Computed values

We ran r2SCAN+D3(BJ) on a neutral Nb-on-Mo antisite in Nb2MoSe6 (P-1) (36-atom cell) and found that its average nearest-neighbor outward relaxation at the defect site is 0.006 Å and its largest displacement magnitude among host-lattice atoms is 0.202 Å. We ran DFT-r2SCAN on a neutral Cs vacancy in CsK3Cu2P2 (Pm) (32-atom cell) and found that its average nearest-neighbor outward relaxation at the defect site is -0.152 Å and its largest displacement magnitude among host-lattice atoms is 0.768 Å. We ran DFT-r2SCAN on the neutral bismuth vacancy (VBi) in AgBiOSe (P4/nmm) (simulation box of 32 atoms) and found that its average nearest-neighbor outward relaxation at the defect site is 0.219 Å and its largest displacement magnitude among host-lattice atoms is 0.221 Å. We ran DFT-r2SCAN on a neutral Al vacancy (site 1 of 2) in HfZr2Rh2NiAl3 (Cm) (27-atom cell) and found that its average nearest-neighbor outward relaxation at the defect site is -0.017 Å and its largest displacement magnitude among host-lattice atoms is 0.259 Å.